Simulation summary

We ran DFT-r2SCAN on the complex formed by an oxygen interstitial defect and a hydrogen interstitial defect in 4H-SiC (4H polytype, charge -1, Cs symmetry, atom: the defect's O, with 1 C and 1 Si as neighbours) (remark: the structure may be metastable in r2SCAN) and found that its C–O–Si bond angle is 140 degrees.